| Crystal | Space group | Functional | Result |
|---|---|---|---|
| RbTi2OSe2 | P4/mmm | HSE06 | size of the largest magnetic moment inside any titanium atomic sphere 0.75 Bohr magnetons |
| antipovite (Cu5O2(PO4)2) | - | HSE06 | size of the largest magnetic moment inside any copper atomic sphere 0.76 Bohr magnetons; size of the largest magnetic moment inside any oxygen atomic sphere 0.16 Bohr magnetons |
| PbCoPaO5 | C2/c | HSE06 | size of the largest magnetic moment inside any cobalt atomic sphere 2.93 Bohr magnetons; size of the largest magnetic moment inside any oxygen atomic sphere 0.17 Bohr magnetons |
| Cs3Na2ScF9 | P-3m1 | HSE06 | size of the largest magnetic moment inside any fluorine atomic sphere 0.34 Bohr magnetons |